DFT results

Formula, Case, Theory, Remark, Result
the gas-phase reaction P(NEtMe)3 + NH3 → P(NH2)(NEtMe)2 + HNEtMe, -, r²SCAN-D4//PBE0-D3(BJ), not checked against measurements, reaction enthalpy at 298 K 6.0 kJ/mol
gaseous MnCl(CO)2⁻, anion of: dicarbonylchloromanganese, ωB97M-V//ωB97X-D3(BJ), a ground state's spin is unsure; spin-contaminated, ground-state spin multiplicity 4
amorphous In-Ga-Zn oxide (In:Ga:Zn = 1:3:2), "Ga atom (neighbours O at 1.83, 1.88 and 1.89 Å; H at 1.58 Å; nearest metal Ga at 2.99 Å; 1.58 Å from the defect) at an O vacancy holding two H (charge 0; as two H on metals; the missing O was bonded to 2 Ga and 1 Zn; nearest metals Ga at 1.7 Å, Zn at 2.0 Å, Ga at 2.0 Å, Ga at 3.1 Å and In at 3.4 Å)", HSE06 on r²SCAN geometries, such values missed their lab check; a learned potential made the glass, quadrupole coupling C_Q of ⁷¹Ga 19.8 MHz; field-gradient asymmetry η 0.81
isolated neutral Ti–Ru diatomic system, "lowest electronic state found, the interaction energy over the bare nuclei's repulsion", scalar-relativistic r²SCAN, not checked against measurements, screening function (0.6 Å apart) 0.0401; screening function (0.7 Å apart) 0.0264; screening function (0.8 Å apart) 0.0168
vapor-phase ligand metathesis of BCl3 with Si2H6 giving BHCl2 and SiH3SiH2Cl, -, ωB97X-D3(BJ), -, B-Cl distance (reacting bond in the first reactant) 1.74 Å; B-Cl Mayer bond order (reacting bond in the first reactant) 1.33; Hirshfeld charge on the B in the first reactant 0.16 e; Si-H distance (reacting bond in the second reactant) 1.49 Å; Si-H Mayer bond order (reacting bond in the second reactant) 0.95; Hirshfeld charge on the Si at the reaction site in the second reactant 0.2 e
"germanium (100) surface, initially bare with p(2×2) buckled dimers, with 12.5 × 10¹⁴ Cl atoms/cm² adsorbed", "removal of one surface atom as GeCl2(g), 1.28 nm² cell", HSE06//r²SCAN+rVV10, "not checked against measurements; a rebuilt layer, which a real surface needn't reach; an upper bound", "removal energy (at the easiest site found, with any ligands taken from the surface) 1.30 eV"
an isolated pair of neutral Rb and Bi atoms, "lowest electronic state found, spin-unrestricted", scalar-relativistic r²SCAN, -, expectation value of S² (1.4 Å apart) 0.00; expectation value of S² (1.5 Å apart) 0.00; expectation value of S² (1.6 Å apart) 0.00; expectation value of S² (1.8 Å apart) 0.00; expectation value of S² (2 Å apart) 0.00; expectation value of S² (2.2 Å apart) 0.00
"hydroxylated (0001) surface of wurtzite-type ZnO, bearing 5.6 bridging OH groups per square nanometre", "reaction O-H* + MoO2Cl2 → O-MoO2Cl* + HCl (first ligand exchange), 1.08 nm² cell", r²SCAN+rVV10, this method missed its lab check on barriers; a higher saddle may lie on the way; a more strongly bound state lies off this path; other bonds change too; the polar slab has an unscreened field, "activation barrier (from the adsorbed state) 1.38 eV; overall barrier (largest rise from any state to a later one, desorption included) 1.54 eV"
Cl replacing Ni at the Σ11 (113)[1-10] STGB in fluorite-structure NiSi2, one solute atom per 0.72 nm², RPBE, not checked against measurements, Rice-Wang change in the work of separation per solute atom (negative if embrittling) (solute left where the cleavage finds it) -2.90 eV
Hf(NEtMe)4 adsorbed on amorphous SiO2 with 4.1 F per nm², "coverage 0.69 per nm², intact", r²SCAN+rVV10, "one small patch, and a learned potential made the glass; the surface is metastable, as it has a lower form", shortest bond from adsorbate Hf to surface O 2.26 Å; shortest bond from adsorbate N to surface Si 1.88 Å; largest change in Hf-N bond length on adsorption 0.279 Å; largest change in C-N bond length on adsorption 0.040 Å; largest change in C-H bond length on adsorption -0.012 Å
pristine (0001) facet of Co, "ordered monolayer of the phosphonic acid C4H11O3P (R-PO(OH)2 → RPO3* + H2, R = butyl)", optB88-vdW on rev-vdW-DF2 geometries, this kind of calculation missed its lab check, "packing density with the lowest energy per molecule (out of 3.17, 3.81 and 4.76) 4.76 molecules/nm²"
amorphous InGaZnO4 (cooled at 3 K/ps), "In atom (bonded to 6 O; 2.50 Å from the defect) at interstitial H (charge -1; as H on metal; nearest metals Zn at 1.6 Å, Zn at 1.9 Å, In at 2.5 Å, Zn at 2.7 Å and In at 2.8 Å)", r²SCAN, "not checked against measurements; a learned potential made the glass; usually not the lowest form at this charge; includes a lasting rearrangement of the glass; without the cell's charged background, about 0.2 eV higher per unit of positive charge; with the core hole its sign may differ", initial-state In 1s binding-energy shift (relative to its element's mean in the defect-free film) 0.09 eV; initial-state In 1s binding-energy shift (relative to the same atom without the defect) 0.07 eV
isolated neutral V–Zr diatomic system, lowest electronic state found, scalar-relativistic r²SCAN, -, energy of the next electron configuration found above the lowest (1.5 Å apart) 0.01 eV; energy of the next electron configuration found above the lowest (1.6 Å apart) 0.43 eV; energy of the next electron configuration found above the lowest (1.8 Å apart) 0.51 eV; energy of the next electron configuration found above the lowest (2 Å apart) 0.25 eV
amorphous In-Ga-Zn oxide (In:Ga:Zn = 1:1:2), "In atom (bonded to 4 O and 1 H; to 5 O without the defect; 2.30 Å from the defect) at an O vacancy holding one H (charge +1; as H on metal; the missing O was bonded to 2 In and 2 Zn; nearest metals Zn at 1.8 Å, In at 2.1 Å, In at 2.3 Å, Zn at 2.5 Å and In at 3.1 Å)", r²SCAN, "such values missed their lab check, which had only other elements; a learned potential made the glass", quadrupole coupling C_Q of ¹¹⁵In -278 MHz; field-gradient asymmetry η 0.49
gaseous Zr(C16H34N2O2)(OiPr)2 (C16H34N2O2 has SMILES CN(CCN(C)CC([O-])C(C)(C)C)CC([O-])C(C)(C)C), "from the crystal with space group P-1, 2 formula units per primitive cell, hypothetical packing copied from the Ti analogue", rev-vdW-DF2, -, dipole moment 3.83 D; mean Zr-O bond length 2.010 Å; mean Zr-N bond length 2.485 Å
reaction TiI* → Ti* + I* on Si/Ti-terminated C54-TiSi2(131) (axes a < b < c), -, optB88-vdW//rev-vdW-DF2, the same calculation in rev-vdW-DF2 missed its lab check, activation barrier from the adsorbed reactant 0.68 eV